Simulation summary

crystal	symmetry	experiment	theory	remark	result
elemental thallium	P6_3/mmc	longitudinal speed of sound 1630 m/s (293 K), transverse speed of sound 480 m/s, Debye temperature 78.5 K (calorimetric, low-temperature limit)	vdW-DF3-opt2	-	speed of sound for longitudinal waves 1.91 km s⁻¹; shear wave velocity 0.769 km s⁻¹; characteristic Debye temperature Θ 81.7 K
KIO4	I41/a	refractive index 1.6205 (tetragonal, at 589 nm)	r2SCANh	of the electrons alone, at long wavelengths	refraction index 1.60; optical birefringence 0.0267